Calculated properties

When interstitial O at the coincidence interface of tetragonal MoSi2(110) with two sheets of graphene (1 solute atom/0.71 nm², supercell matching 4:13 surface cells, rotation θ = 13.9°, ε(graphene) = 2.1%, 1.8%) is calculated with RPBE+D4 (remark: the same calculation in r2SCAN missed its lab check; an idealized interface, with no sites tried inside the graphene), the free-surface minus interface segregation energy per solute atom (Rice-Wang, negative = embrittling), with the solute on the MoSi2 fracture surface is -0.48 eV.
We ran transition-state theory on r2SCAN+rVV10 on the reaction MoO2Cl2 → MoO2Cl* + Cl* at a full inhibitor layer of aniline (bound by aniline + OH* → C6H6N* + H2O; 4.2 per nm²) on amorphous HfO2 with 6.7 OH/nm² (in-plane cell area 1.19 nm², pressure of the gas 10 Pa) (remark: not checked against measurements; an unconfirmed saddle; one patch of a glass that a learned potential made; with estimated vibrations) and found that its log10 of the prefactor of the reaction from the adsorbed state in s⁻¹ at 400 °C is 11.7 and its log10(k/s⁻¹) from the adsorbed state at 400 °C is 2.4.
We ran HISS on an O vacancy with added H and F near the interface of amorphous Al2O3 on amorphous InGaZn4O7 (within non-crystalline Al2O3, 0.2 Å from interface no. 1) (remark: one site in one model; shallow levels aren't counted) and found that its lowest-formation-energy charge state with the Fermi level at the valence band edge of amorphous InGaZn4O7 is 2 e and its q(E_F = E_CBM), a-InGaZn4O7 is 0.00 e.
We ran ωB97X-D3(BJ) on the formation of Cr(OH)2Cl2 from CrO2Cl2 and H2 via gas-phase addition and found that its d(H–H) of the cleaved bond in the product is 4.03 Å, its Mayer bond order of the broken H–H bond in the product is 0.00, its r_H–O (new bond, product geometry) is 0.97 Å, its BO_Mayer(H–O) of the new bond in the product is 0.92 and its Cr Hirshfeld charge (product) is 0.67 e.
We ran ωB97M-V//ωB97X-D3(BJ) on gaseous MoCl2(PMe3)2 (name: dichlorobis(trimethylphosphine)molybdenum) (remark: a ground state's spin is unsure) and found that its ground state multiplicity M is 5.
We ran r²SCAN on N at an interstitial site in monoclinic ZrO2 (P21/c) (charge +2, C1 symmetry, local vibrational mode: the highest of 2) (remark: its lab check passed, but had no case like this) and found that its ν_harm(¹⁵N) − ν_harm(¹⁴N) for isotopic substitution of the defect N is -23.2 cm^-1.
When an In atom (neighbours O at 2.08, 2.20, 2.25, 2.32, 2.33 and 2.34 Å; nearest metal Ga at 3.04 Å; 4.57 Å from the defect) at an O vacancy (charge +1; the missing O was bonded to 2 In and 2 Ga; nearest metals Ga at 1.9 Å, In at 2.3 Å, Ga at 2.5 Å, In at 2.8 Å and In at 3.6 Å) in amorphous 2:3:1 indium-gallium-zinc oxide is calculated with LAK on r2SCAN geometries (remark: a learned potential made the glass; it may ionize in a larger cell; this form is never the stable one in HSE06), the s-projected atomic spin population (PAW sphere) is 0.002 electrons, the p-electron spin moment of the atom within its PAW sphere is 0.001 electrons and the on-site d spin population (PAW sphere) is 0.000 electrons.
When the CHCHCHCHCCH* fragmentation step giving CHCHCHCCH* + CH* on a θ-CuAl2(001) slab terminated by Al is calculated with optB88-vdW//rev-vdW-DF2 (remark: the same calculation in rev-vdW-DF2 missed its lab check; the surface itself rearranges), the energy barrier for the surface reaction from the adsorbed initial state is 1.16 eV.
When the isolated neutral F–Ar diatomic system (lowest potential curve found, separated-atom asymptote set to zero) is calculated with scalar-relativistic MP2 (remark: not checked against measurements), the energy relative to the separated atoms at R = 1.4 Å is 6.086 eV, the energy relative to the separated atoms at R = 1.5 Å is 4.112 eV, the energy relative to the separated atoms at R = 1.6 Å is 2.774 eV, the energy relative to the separated atoms at R = 1.8 Å is 1.320 eV, the energy relative to the separated atoms at R = 2 Å is 0.624 eV and the energy relative to the separated atoms at R = 2.2 Å is 0.273 eV.
We ran r2SCAN-D4//ωB97X-D3(BJ) on the gas-phase dissociative ionization e⁻ + SeO2Cl → SeO2⁺ + Cl + 2 e⁻ (remark: not checked against measurements) and found that its 0 K thermochemical threshold energy is 12.42 eV.
When a freestanding Hf0.5Zr0.5O2 membrane with (001) faces and 6 cation layers, derived from the polar oIII polymorph (Pca2_1) (polar axis: c, cation order: alternating Hf/Zr planes, HF uptake per face: 2 per 26 Å² cell, face labels: by as-cut polarization) is calculated with r2SCAN+rVV10 (remark: not checked against measurements; the film left that phase as it relaxed, and what it became depends on the search; sensitive to the arrangement of H), the vacuum-level shift on going from the negatively to the positively polarised face is 0.00 eV.
We ran ωB97M-V/SMD//B3LYP-D4 on the reaction of Si(OH)3-Cl with F⁻ in water that breaks the Si–Cl bond (3 additional explicit water molecules, 1 M etchant, associative mechanism) (remark: this method missed its lab check) and found that its relative Gibbs energy of the pre-reactive complex (25 °C, separated reactants as zero) is 6.2 kJ/mol, its relative Gibbs energy of TS1 (Si-F formation, 25 °C, separated reactants taken as zero) is 24.1 kJ/mol, its relative Gibbs energy of the intermediate adduct (25 °C, separated reactants taken as zero) is -10.6 kJ/mol, its G(TS2) − G(separated reactants) for the Si–Cl bond-breaking step at 25 °C is -8.3 kJ/mol and its ΔG_PC relative to isolated reactants (T = 25 °C) is -73.1 kJ/mol.
When gaseous Ru(allyl)I⁺ (doublet, cation of: (allyl)iodoruthenium) is calculated with ωB97M-V//ωB97X-D3(BJ) (remark: a ground state's spin is unsure), the quartet–doublet electronic energy gap (E_Q − E_D) is 0.02 eV.
We ran optB88-vdW//r2SCAN+rVV10 on the reaction Mo(NtBu)2(NMe2)2 → Mo(NtBu)2(NMe2)* + NMe2* (Mo(NtBu)2(NMe2)2 = bis(tert-butylimido)bis(dimethylamido)molybdenum) at a full inhibitor layer of trimethoxy(propyl)silane (bound by Si(nPr)(OMe)3 → SiC5H13O2* + CH3O*; 1.7 per nm²) on pristine TiN(100) (supercell area of 1.78 nm²) (remark: not checked against measurements; its electronic state is in doubt) and found that its apparent activation energy relative to the separated reactants is 1.26 eV, its ΔE‡ (from the adsorbed state) is 2.22 eV and its shift of the transition-state energy by the inhibitor, inhibited less uninhibited surface, each at its best site is 3.89 eV.
When Li2MgIn (Fm-3m) (relaxed using the r2SCAN functional) is calculated with GGA-PBEsol, the specific Sharvin conductance, (001) plane is 0.634 ×10¹⁵ S/m², the specific Sharvin conductance, (110) plane is 0.658 ×10¹⁵ S/m² and the specific Sharvin conductance, (111) plane is 0.681 ×10¹⁵ S/m².
We ran ωB97X-D3(BJ) on gaseous Pt(PMe3)⁻ (doublet, anion of: (trimethylphosphine)platinum) (remark: more diffuse functions might bind the anion more) and found that its Pt–P interatomic distance is 2.113 Å.